Computed values

r2SCAN + SOC run on Li₃CuO₃ (P4₂/mnm) (remark: The undoped crystal's own electrons and holes change the coefficient by 10 μV/K or more up to 10¹⁸ per cm³ at 900 K, and the second set's often at heavier doping and lower temperature too. Those values hang on the gap, and on giving electrons and holes the same relaxation time. r2SCAN usually makes a gap too narrow. HSE06 gives these bands a gap of 2.91 eV; The holes are so heavy that they may hop rather than move in bands, which the calculation assumes) finished: intrinsic charge-carrier density (n_i, 900 K) = 1.2e+17 per cm³